Simulation summary

Ag2MnSiS4 (I-4) by derived from Berry phases under strain for piezoelectricity (r2SCAN, with HSE06's ε∞) → clamped-film sensing figure of merit 6.2 GV/m